* BiInO3 (R3c): DFT (r2SCAN) net spin moment 0.00 μ_B/atom